First-principles data

Q: What does LAK on r²SCAN geometries give for a Ga atom (bonded to 4 O; 3.52 Å from the defect) at interstitial H (charge -1; as H on metal; nearest metals Ga at 1.6 Å, In at 2.1 Å, Zn at 2.6 Å, Zn at 3.2 Å and Zn at 3.3 Å) in a-InGaZnO<sub>4</sub> cooled at a rate of 3 × 10¹² K/s (remark: such values missed their lab check; a learned potential made the glass; usually not the lowest form at this charge; includes a lasting rearrangement of the glass)?
A: The quadrupole coupling C_Q of ⁷¹Ga is 17.4 MHz.